Computed values

C1 Ta1 (space group Fm-3m, cubic), in tension along [111], other stresses relaxed by r²SCAN (remark: past the first instability in r2SCAN) → true stress at 27.5% elongation 87.9 GPa, true stress at 30% elongation 89.1 GPa, true stress at 32.5% elongation 88.9 GPa, true stress at 35% elongation 88.1 GPa, true stress at 37.5% elongation 87.4 GPa, true stress at 40% elongation 85.2 GPa
WC (space group P-6m2), WC-type structure, in uniaxial strain normal to (11-20), lateral lattice held by r²SCAN → true stress at 1.2% elongation 8.47 GPa, true stress at 3% elongation 19.9 GPa, true stress at 6% elongation 35.9 GPa, true stress at 9% elongation 48.6 GPa, true stress at 12% elongation 58.8 GPa, true stress at 15% elongation 66.3 GPa
Ni1 Si2 (space group Fm-3m, cubic), fluorite-type structure, in tension along [110], other stresses relaxed by GGA-PBEsol (remark: past the first instability in r2SCAN) → true stress at 17.5% elongation 20.3 GPa, true stress at 20% elongation 21.8 GPa, true stress at 22.5% elongation 21.9 GPa, true stress at 23.2% elongation 21.8 GPa, true stress at 23.8% elongation 21.7 GPa, true stress at 24.4% elongation 21.6 GPa
Co (space group Fm-3m), in tension along [100], other stresses relaxed by RPBE → true stress at 1% elongation 1.64 GPa, true stress at 2.5% elongation 4.10 GPa, true stress at 5% elongation 8.07 GPa, true stress at 7.5% elongation 11.7 GPa, true stress at 10% elongation 15.5 GPa, true stress at 12.5% elongation 19.1 GPa